Computed values

| Compound | System | Functional | Remark | Result |
|---|---|---|---|---|
| fluorinated (-111) surface of monoclinic HfO₂ with 18.3 F atoms per nm² | ligand transfer F* + AlH(CH3)2 → H* + AlF(CH3)2, which hands H to a top Hf atom (originally bonded to 5 F and 3 O), surface area of 1.31 nm² per cell | r²SCAN+rVV10 | the starting site has a lower form; the surface is metastable, as it has a lower form | zero-point correction to the adsorption energy before reaction 0.12 eV |
| α-cristobalite SiO2(101) with 4.9 single silanols per nm² | reaction O-H* + Ni(acac)2 → O-Ni(acac)* + Hacac (first ligand exchange), 1.63 nm² cell | r²SCAN+rVV10 | - | zero-point correction to the adsorption energy before reaction 0.00 eV; zero-point correction to the reaction energy (from the separated reactants to the separated products) -0.02 eV |